PBE run on Ti3V2Si3 in P63/mcm finished: crystal density = 4.75 g cm⁻³, formation energy with respect to competing phases = -50 meV per atom, cohesive energy E_c = 5.79 eV atom⁻¹, D(E_F) = 0.82 per eV per atom
r2SCAN run on Ba3ScS4Cl in No. 140 finished: crystal density = 4.02 g cm⁻³, formation energy with respect to competing phases = 26 meV per atom, cohesive energy E_c = 5.03 eV atom⁻¹
r2SCAN run on FeAlO(PO4) in No. 12 finished: crystal density = 3.47 g cm⁻³, formation energy with respect to competing phases = 56 meV per atom, cohesive energy E_c = 5.68 eV atom⁻¹ [experiment: FeAlO(PO4) (monoclinic): density = 3.14 g/cm³ (calculated from X-ray cell)]
PBE run on CaLa3CuSb4 in No. 160 finished: crystal density = 5.89 g cm⁻³, formation energy with respect to competing phases = 37 meV per atom, cohesive energy E_c = 4.25 eV atom⁻¹, D(E_F) = 0.15 per eV per atom
r2SCAN run on SrRu2Si2 in I4/mmm finished: crystal density = 6.26 g cm⁻³, cohesive energy E_c = 5.48 eV atom⁻¹, D(E_F) = 0.36 per eV per atom
r2SCAN run on YPt2Al in P63/mmc finished: crystal density = 11.28 g cm⁻³, formation energy with respect to competing phases = 20 meV per atom, cohesive energy E_c = 6.03 eV atom⁻¹, D(E_F) = 0.50 per eV per atom
r2SCAN+D4 run on HgAuSF in No. 15 finished: crystal density = 8.94 g cm⁻³, formation energy with respect to competing phases = 37 meV per atom
r2SCAN run on TaNF in No. 14 finished: crystal density = 9.56 g cm⁻³, formation energy with respect to competing phases = 203 meV per atom, cohesive energy E_c = 6.52 eV atom⁻¹
r2SCAN+U run on MnO2 in P2/m finished: crystal density = 4.72 g cm⁻³ [experiment: MnO2 (phase not stated): density = 5.118 g/cm³ (298 K)]
PBEsol run on Ti3Fe3N in No. 227 finished: crystal density = 6.69 g cm⁻³, D(E_F) = 1.08 per eV per atom
PBE run on CaF2 in No. 129 finished: crystal density = 3.23 g cm⁻³, formation energy with respect to competing phases = 105 meV per atom, cohesive energy E_c = 5.23 eV atom⁻¹ [experiment: CaF2 (Fm-3m): cohesive energy = 1548 kJ/mol (enthalpy of atomization); CaF2 (cubic, Fm-3m): density = 3.18 g/cm³ (293 K)]
PBE run on Tl3VSe4 in I-43m finished: crystal density = 6.58 g cm⁻³, formation energy with respect to competing phases = -72 meV per atom, cohesive energy E_c = 3.29 eV atom⁻¹
r2SCAN run on BaCdPb in No. 187 finished: crystal density = 7.02 g cm⁻³, cohesive energy E_c = 2.56 eV atom⁻¹, D(E_F) = 0.149 per eV per atom
r2SCAN run on Sc2Ni2Pb in Cmmm finished: crystal density = 7.68 g cm⁻³, cohesive energy E_c = 4.53 eV atom⁻¹, D(E_F) = 0.62 per eV per atom
r2SCAN+U run on Rb2Co2O5 in No. 66 finished: crystal density = 3.38 g cm⁻³
r2SCAN+rVV10 run on Ta4VC5 in No. 87 finished: crystal density = 12.88 g cm⁻³, formation energy with respect to competing phases = 22 meV per atom, cohesive energy E_c = 8.36 eV atom⁻¹, D(E_F) = 0.34 per eV per atom